DFT results

Fe1 Nb1 Zn2(110) (P4/mmm), 7.7 Å film
functional: DFT-PBE
remark: doubtful: it includes the strain energy of another functional's geometry
surface energy: 1.79 J/m2

NiZrP2 (P4/nmm), (100) surface, 3.6 Å film
functional: AM05
remark: doubtful: it includes the strain energy of another functional's geometry
surface energy: 1.75 J/m2

Pd1 Pt1 Si2(010) (P2_1/m), 7.1 Å film
functional: MACE-MPA-0 (machine-learned potential)
surface energy: 1.41 J/m2

Al2 Co1 Cu1(110) (Cmme), 4.2 Å film
functional: EAM (force field)
surface energy: 1.34 J/m2

Al3 As1 P2(010) (Imm2), 11.8 Å film
functional: MACE-MPA-0 (machine-learned potential)
surface energy: 0.86 J/m2

Be1 Co2 Si1(110) (Fm-3m), 9.4 Å film
functional: DFT (LDA)
remark: doubtful: it includes the strain energy of another functional's geometry
surface energy: 2.77 J/m2

In(001) (Im-3m), 17.1 Å film
functional: DFT-PBE
surface energy: 0.37 J/m2
measured: In (I4/mmm): mean surface energy = 0.63 J/m² (generally measured just below melting point)

Ni3 Te2(100) (P2_1/m), 12.2 Å film
functional: MACE-MPA-0 (machine-learned potential)
surface energy: 0.27 J/m2

Cd1 Mg1 Te4 Zn2(010) (Cm), 11.0 Å film
functional: DFT-PBEsol
surface energy: 0.31 J/m2

N1 Zr1(10-10) (P6_3/mmc), 10.9 Å film
functional: LDA (VWN)
remark: doubtful: it includes the strain energy of another functional's geometry
surface energy: 2.58 J/m2

B12 Gd1(001) (Fm-3m), 7.5 Å film
functional: DFT-PBEsol
surface energy: 3.94 J/m2

C1 N1 Zr2(10-10) (R-3m), 4.7 Å film
functional: DFT-PBEsol
surface energy: 3.44 J/m2

wurtzite CdTe(10-10) (P6_3mc), 7.9 Å film
functional: DFT-PBE
remark: doubtful: it includes the strain energy of another functional's geometry
surface energy: 0.24 J/m2

B2 C1 Lu1 Ni2(100) (I4/mmm), 5.1 Å film
functional: DFT-PBEsol
remark: doubtful: it includes the strain energy of another functional's geometry
surface energy: 2.81 J/m2

zinc-blende GaP(110) (F-43m), 3.8 Å film
functional: DFT-PBEsol
surface energy: 0.70 J/m2
measured: surface energy = 1.5 J/m² (single crystal, (110) face, indentation bend fracture)

N2 V1 W1(100) (Imm2), 7.0 Å film
functional: PET-OMat-S (machine-learned potential)
surface energy: 2.62 J/m2